compound; space group; case; method; remark; substitution energy [eV]
TiO2 (titanium oxide); #152; oxygen-site phosphorus (P(O)), substituted fraction x = 1/18; LDA; doubtful: it includes the strain energy of another functional's geometry; 6.36
MgZn2S3 (magnesium zinc sulfide); #156; sulfur-site arsenic (As(S)) (site 5 of 6), substituted fraction x = 1/24; PBEsol; -; 3.31
NaCl-type NaH; -; sodium-site tin (Sn(Na)), substituted fraction x = 1/16; PBEsol; -; 3.12
C15 SrPt2; -; strontium-site yttrium (Y(Sr)), substituted fraction x = 1/8; PET-OMat-S (machine-learned potential); -; -0.49
Ga4AsPSb2; #6; phosphorus-site sulfur (S(P)), substituted fraction x = 1/4; MACE-MPA-0+D3(BJ) (machine-learned potential); -; -0.24
Y2C2IBr; -; bromine-site selenium (Se(Br)) in a sheet, substituted fraction x = 1/4; PET-MAD-S 1.6 (machine-learned potential); -; 0.89
CdHgS2 (cadmium mercury sulfide); #115; cadmium-site gold (Au(Cd)), substituted fraction x = 1/8; revPBE+D3(BJ); doubtful: it includes the strain energy of another functional's geometry; 2.34
HfZrN2 (hafnium zirconium nitride); #166; zirconium-site molybdenum (Mo(Zr)), substituted fraction x = 1/7; PBEsol; -; 3.09
Ta2NbC3 (tantalum niobium carbide); #12; carbon-site boron (B(C)) (site 2 of 2), substituted fraction x = 1/15; r2SCAN+SOC; doubtful: it includes the strain energy of another functional's geometry; 0.10
K3Au3Sb2 (potassium gold antimonide); #166; antimony-site selenium (Se(Sb)), substituted fraction x = 1/8; rVV10; doubtful: it includes the strain energy of another functional's geometry; -0.10
C15 ZrMo2; -; zirconium-site yttrium (Y(Zr)), substituted fraction x = 1/8; PET-OMat-S (machine-learned potential); -; 0.87
GeSiC2; P-4m2; In substituting for Ge, 1 in 8; LDA; -; 2.97
V2CoNiSi2 (vanadium cobalt nickel silicide); #115; vanadium-site niobium (Nb(V)), substituted fraction x = 1/8; PBE; -; -0.08
Co8GeSi7; #146; cobalt-site iron (Fe(Co)) (site 4 of 4), substituted fraction x = 1/16; AM05; doubtful: it includes the strain energy of another functional's geometry; 0.31
NbSiC2; P63mc; Ta substituting for Nb, 1 in 8; LDA; -; -0.12
TaNbAsP; #44; arsenic-site silicon (Si(As)), substituted fraction x = 1/9; r2SCAN; -; 0.97
SnSi2O6; C2; In substituting for Sn, 1 in 4; PBEsol; -; 2.39
chalcostibite CuSbS2; #62; antimony-site tin (Sn(Sb)), substituted fraction x = 1/8; LDA; doubtful: it includes the strain energy of another functional's geometry; -0.15
zinc-blende SnC; #216; tin-site gallium (Ga(Sn)), substituted fraction x = 1/16; MACE-MPA-0+D3(BJ) (machine-learned potential); -; -0.14
ThSiS; I4/mmm; Ge substituting for Si, 1 in 10; PBEsol; -; -0.21
W4S5Se3; #156; tungsten-site tantalum (Ta(W)) (site 4 of 4), substituted fraction x = 1/12; LDA; doubtful: it includes the strain energy of another functional's geometry; -0.71
GeSi2; #156; silicon-site phosphorus (P(Si)) (next to 4 Si), substituted fraction x = 1/16; MS2; doubtful: it includes the strain energy of another functional's geometry; 0.47
SnSb2Se2Te2; #160; tin-site lithium (Li(Sn)), substituted fraction x = 1/4; r2SCAN+rVV10; -; -1.10
WGeSi; #107; germanium-site tin (Sn(Ge)), substituted fraction x = 1/9; SevenNet-0 (machine-learned potential); -; 1.03